r2SCAN+U predicts that Ag2 Mn3 O14 P4 in P-1 has a formation energy of -2.19 eV/atom.

r2SCAN+rVV10 gives Ge1 Mg2 N4 Si1 in Pmn2₁ a shear modulus of 92 GPa and a Young's modulus of 234 GPa.

diffusion Monte Carlo on cohesion (with LDA's fixed nodes) gives Rb2AsS3 in P21/c a cohesive energy by diffusion Monte Carlo of 3.082 eV per atom.

r2SCAN meta-GGA predicts that the (0001) face of Ag1 Mg4 Rh3 in R-3m has a work function of 3.90 eV.

r2SCAN meta-GGA gives β-Co (spin polarization neglected) a density of 9.88 g/cm³, a cohesive energy of 4.20 eV/atom and a states at Fermi level of 1.854 per eV per atom. Experimentally, Co (fcc, Fm-3m) has a cohesive energy of 440 kJ/mol (heat of atomization at 298 K). Experimentally, Co (β, Fm-3m) has a density of 8.7 g/cm³ (293 K).

r2SCAN meta-GGA predicts that Ca1 Ni4 O8 in R-3m has a volume of 11.9 Å³/atom.

DFT (PBEsol) predicts that CoIr3 in I4/mmm has a formation energy of 0.01 eV/atom.

r2SCAN+rVV10 predicts that Se3 Sn4 Te1 in Pm has a volume of 28.6 Å³/atom.

r2SCAN meta-GGA gives Be3 Co1 in I4/mmm a volume of 8.3 Å³/atom.

DFT (PBEsol) predicts that MnP-type IrSi has a magnetic moment of 0.00 μB/atom.

r2SCAN+U+rVV10 predicts that As2 Cu5 O10 in P-1 has a magnetic moment of 0.00 μB/atom.

r2SCAN meta-GGA predicts that the (001) face of Co7 Hf2 in Fmmm has a work function of 4.55 eV.

r2SCAN meta-GGA predicts that Cu1 Nd3 Si3 in Imm2 has a density of 6.09 g/cm³, an energy above competing phases of 16 meV/atom and a states at Fermi level of 0.39 per eV per atom.

HSE06 hybrid DFT predicts that orthorhombic YFeO₃ has a computed least direct gap of 3.63 eV and a computed band gap with spin-orbit coupling of 3.63 eV. As measured, it has a band gap of 2.6 eV and a band gap of 2.58 eV.

r2SCAN+rVV10 gives Cu1 O3 V1 in C2/c a formation energy of -1.91 eV/atom.

r2SCAN meta-GGA predicts that bazirite (BaZrSi₃O₉) has a density of 3.78 g/cm³, an energy above competing phases of -10 meV/atom and a cohesive energy of 6.67 eV/atom. As measured, BaZrSi3O9 (P-6c2) has a density of 3.82 g/cm³ (bazirite, natural mineral).